First-principles data

| formula | symmetry | case | functional | remark | result |
|---|---|---|---|---|---|
| diamond cubic silicon | Fd-3m | vanadium at an interstitial site, charge +1, spin 2, about D2d symmetry, nucleus: Si with 4 Si at 2.35 to 2.36 Å, 4.52 Å from the atom with the most spin, mean of 8 alike | r2SCAN on HSE06 geometries | the ground state is unsure | net spin on the atom (in its Voronoi cell) 0.006 electrons |
| 4H-silicon carbide | - | C_Si–H_i complex, 4H polytype, charge 0, spin 1/2, on the hexagonal site of Si, about Cs symmetry, nucleus: Si with 4 C at 1.88 to 1.94 Å, 3.05 Å from the atom with the most spin, mean of 2 alike | HSE06 | - | net spin on the atom (in its Voronoi cell) 0.015 electrons; net s spin on the atom (in its PAW sphere) 0.003 electrons; net p spin on the atom (in its PAW sphere) 0.004 electrons; net d spin on the atom (in its PAW sphere) 0.002 electrons |
| monoclinic hafnia | P2_1/c | Ru_i, charge -1, spin 1/2, about C1 symmetry, nucleus: Hf with 7 O at 2.11 to 2.29 Å and 1 Ru at 2.72 Å, 2.72 Å from the atom with the most spin | r2SCAN on HSE06 geometries | this charge is never the stable one | net spin on the atom (in its Voronoi cell) -0.022 electrons |
| α-quartz silica | - | As_Si–F_O complex, charge +1, spin 1/2, about C1 symmetry, nucleus: F with 1 Si at 1.58 Å, part of the defect, 2.97 Å from the atom with the most spin | HSE06 | this charge is never the stable one | net spin on the atom (in its Voronoi cell) 0.001 electrons |